- a-Al₀.₆Si₀.₄O₁.₅N₀.₁₃: r2SCAN+rVV10 (remark: a learned potential made the glass) minimum thermal conductivity at 300 K (Cahill-Pohl model) 1.3 W m-1 K-1, κ_min (Cahill-Pohl, high-T limit) 1.7 W m-1 K-1, longitudinal sound velocity vl 7.24 km s⁻¹, transverse sound velocity vt 4.13 km s⁻¹
- a-HfO₂–TiO₂ (72 mol% HfO₂, 28 mol% TiO₂): r2SCAN+rVV10 (remark: a learned potential made the glass) mass per unit volume 8.09 g cm⁻³
- a-O₆₆.₆₇Hf₁₆.₆₇Si₁₆.₆₇, Ba_Hf, averaged over sites: HSE06 (remark: this method failed its lab check; a learned potential made the glass) (0/−) acceptor level above the valence band 2.23 eV, (0/−) acceptor level below the conduction band 3.71 eV, (−/2−) double acceptor level above the valence band 1.56 eV, (−/2−) double acceptor level below the conduction band 4.38 eV, (0/2−) transition level above the valence band 1.89 eV, (0/2−) transition level below the conduction band 4.05 eV
- a-Al₂O₃–SiO₂–TiO₂ (43.9 mol% Al₂O₃, 46 mol% SiO₂, 10.1 mol% TiO₂): a learned potential mass per unit volume 2.700 g cm⁻³, atomic density 78.369 atoms/nm³, coordination number averaged over all cations 4.307
- a-Ge₃₀As₃₄Te₃₆ (at.%): r2SCAN+rVV10 (remark: a learned potential made the glass; this method failed its lab check; its conductivities tend to be low) kAF (T = 100 K) 0.139 W m-1 K-1, kAF (T = 150 K) 0.146 W m-1 K-1, kAF (T = 200 K) 0.149 W m-1 K-1, kAF (T = 250 K) 0.151 W m-1 K-1, kAF (T = 400 K) 0.152 W m-1 K-1, kAF (T = 500 K) 0.153 W m-1 K-1
- non-crystalline Si₀.₆₃B₀.₃₇O₁.₅₀₇N₀.₂₀₅: r2SCAN+rVV10 (remark: a learned potential made the glass) density (d) 2.153 g cm⁻³, modulus of elasticity in tension 57.635 GPa, average number of nearest neighbors per cation 3.613, mean bond distance 1.560 Å, formation energy -2.549 eV/atom
- amorphous N53Si42O5 at 2.909 g/cm³: r2SCAN+rVV10 (remark: a learned potential made the glass) isotropic pressure -6.8 GPa
- amorphous Ge26S64Se10: r²SCAN (remark: a learned potential made the glass) ε(0) 5.572
- amorphous In66Sn34 oxide: r2SCAN+rVV10 (remark: a learned potential made the glass) phonon heat capacity Cv(100 K) in the harmonic approximation 0.162 J/g·K, phonon heat capacity Cv(150 K) in the harmonic approximation 0.236 J/g·K, phonon heat capacity Cv(200 K) in the harmonic approximation 0.292 J/g·K, phonon heat capacity Cv(250 K) in the harmonic approximation 0.334 J/g·K, phonon heat capacity Cv(300 K) in the harmonic approximation 0.364 J/g·K, phonon heat capacity Cv(400 K) in the harmonic approximation 0.401 J/g·K
- a-Ge₁₂Si₃₀Te₅₈ (at.%): r2SCAN+rVV10 (remark: a learned potential made the glass; this method failed its lab check; its conductivities tend to be low) κAF at 300 K 0.127 W m-1 K-1, heat diffusivity at 300 K 0.112 mm²/s
- a-La₂O₃–TiO₂–Ta₂O₅ (30.3 mol% La₂O₃, 48.5 mol% TiO₂, 21.2 mol% Ta₂O₅): r2SCAN+rVV10 (remark: a learned potential made the glass) high-frequency relative permittivity (ε∞) 4.39, static permittivity εs 23.1
- Ta₅₆Au₃₅Ti₉ metallic glass (at.%): r²SCAN (remark: a learned potential made the glass; some cells are partly ordered; this method failed its lab check) thermal conductivity κ at 600 K 9.11 W m-1 K-1